Computed values

When HfMoFe₂Sb₂ [#160] is calculated with RPBE+U (remark: doubtful), the orientationally averaged effective hole mass (harmonic average) is 1.642 mₑ.
We ran DFT (r2SCAN) on an Y-for-Sc substitution (next to 1 Cu, 3 Ir and 4 Zn) in Sc₄IrCuZn₂ [#166] (site fraction 1/16) and found that its a-axis lattice constant is 4.652 Å, its c-axis length is 22.76 Å, its average of the 8 shortest interatomic distances from the doping site is 2.929 Å and its per-atom volume change ΔV/V_0 is 1.415 %.
When a neutral Si vacancy (next to 1 Mo, 1 Nb, 5 Si and 3 W) in NbWMoSi6 [Fmm2] (27-atom cell, from the pure elements) is calculated with PET-OMat-S (machine-learned potential), the E_form is 2.7 eV.
We ran DFT-PBEsol on Hf3Ti2N5 [C2/m] and found that its DOS within ~0.4 eV of E_F is 0.382 states/eV per atom.
We ran DFT-PBEsol on In₄GaSb₄P [#44] and found that its DOS within ~0.4 eV of E_F is 0.074 states/eV per atom and its In₄GaP₅–In₄GaSb₅ mixing energy (Imm2 endmembers as reference) is 35.77 meV atom⁻¹.
We ran DFT-PBE on the (101̄1) face of Sn₄As₃ [#166] (film thickness 10.7 Å) and found that its WF is 4.4 eV.
We ran rSCAN on a two-dimensional (2D) nanosheet of Ge₂AsP (remark: doubtful) and found that its ionization potential (IP) is 5.7 eV.
When a film with its surfaces parallel to the (001) planes of RhCo (~8 Å thick ({10-11} of the parent hexagonal lattice)) is calculated with DFT-PBE, the WF is 4.8 eV.
When MoSiC₂ [#115] is calculated with DFT-PBEsol, the DOS within ~0.4 eV of E_F is 0.652 states/eV per atom.
We ran optB86b-vdW on the (11-20) surface of InBP2 [R3m] (3.6 Å film) (remark: doubtful: it includes the strain energy of another functional's geometry) and found that its E_surf is 0.3 J m-2.
When a neutral Ba vacancy in cubic BaZrO3 [Pm-3m] (35-atom cell) is calculated with DFT-PBEsol, the mean outward NN displacement Δr around the defect is 0.125 Å and the largest atomic shift in the host crystal is 0.149 Å.
We ran DFT-PBEsol on Ga6PN5 [Cm] and found that its electron effective mass is 0.19 mₑ.
We ran PW91 on the (010) surface of Mg2STe [Cm] (6.5 Å film) (remark: doubtful: it includes the strain energy of another functional's geometry) and found that its E_surf is 0.4 J m-2.
We ran PBE+D3(BJ) on a Bi-for-Mo substitution (next to 2 S and 4 Se) in MoSSe [#8] (site fraction 1/8) (remark: doubtful) and found that its net spin magnetisation per cell is 0.252 μ_B and its highest spin magnetic moment among all atomic sites is 0.048 μ_B.
We ran DFT-PBE on the (0001) face of epsilon-lutetium(III) sulfide (film thickness 12.0 Å) and found that its ionization potential (IP) is 7.1 eV.
When the (111) surface of δ-TiH2 [Fm-3m] (12.8 Å film) is calculated with DFT-PBE, the WF is 4.1 eV.